Task: estimate the r2SCAN result for VPt6Al [P4/mmm] (remark: metallic, and in good metals electrons carry most of the heat).
Answer: ratio of bulk to shear moduli (K/G) 2.47, longitudinal wave speed cL 4.70 km/s, transverse elastic wave velocity vt 2.41 km/s, Debye sound velocity vD 2.70 km/s, Debye temperature θD 327 K and κph,min 0.88 W m-1 K-1

Task: estimate the r2SCAN result for CaYRhGe2 [C2/m] (remark: metallic, and in good metals electrons carry most of the heat).
Answer: ratio of bulk to shear moduli (K/G) 1.57, longitudinal wave speed cL 5.10 km/s, transverse elastic wave velocity vt 3.00 km/s, Debye sound velocity vD 3.32 km/s, Debye temperature θD 358 K and κph,min 0.81 W m-1 K-1

Q: What does r2SCAN give for NbVPt2 [P4/mmm] (remark: metallic, and in good metals electrons carry most of the heat)?
A: The ratio of bulk to shear moduli (K/G) is 1.88, the longitudinal wave speed cL is 5.46 km/s, the transverse elastic wave velocity vt is 3.05 km/s, the Debye sound velocity vD is 3.39 km/s, the Debye temperature θD is 409 K and the κph,min is 1.1 W m-1 K-1.

Q: What does r2SCAN give for Sr2AlSn2 [Ibam] (remark: metallic, and in good metals electrons carry most of the heat)?
A: The ratio of bulk to shear moduli (K/G) is 2.20, the longitudinal wave speed cL is 3.59 km/s, the transverse elastic wave velocity vt is 1.91 km/s, the Debye sound velocity vD is 2.14 km/s, the Debye temperature θD is 198 K and the κph,min is 0.40 W m-1 K-1.

Task: estimate the r2SCAN result for Sc3NiRu2Sn3 [P-62m] (remark: metallic, and in good metals electrons carry most of the heat).
Answer: ratio of bulk to shear moduli (K/G) 2.50, longitudinal wave speed cL 5.07 km/s, transverse elastic wave velocity vt 2.59 km/s, Debye sound velocity vD 2.90 km/s, Debye temperature θD 329 K and κph,min 0.83 W m-1 K-1

Task: estimate the r²SCAN+rVV10 result for IrS4 [P21/c] (remark: metallic, and in good metals electrons carry most of the heat).
Answer: ratio of bulk to shear moduli (K/G) 2.08, longitudinal wave speed cL 3.76 km/s, transverse elastic wave velocity vt 2.04 km/s, Debye sound velocity vD 2.27 km/s, Debye temperature θD 255 K and κph,min 0.62 W m-1 K-1

Task: estimate the r2SCAN result for BaSrCu4Si2 [P-6m2] (remark: metallic, and in good metals electrons carry most of the heat).
Answer: ratio of bulk to shear moduli (K/G) 2.22, longitudinal wave speed cL 4.45 km/s, transverse elastic wave velocity vt 2.36 km/s, Debye sound velocity vD 2.64 km/s, Debye temperature θD 287 K and κph,min 0.68 W m-1 K-1

Task: estimate the r²SCAN+U result for CoIn2SnO6 [R3].
Answer: ratio of bulk to shear moduli (K/G) 2.57, longitudinal wave speed cL 6.14 km/s, transverse elastic wave velocity vt 3.10 km/s, Debye sound velocity vD 3.48 km/s, Debye temperature θD 452 K and κph,min 1.3 W m-1 K-1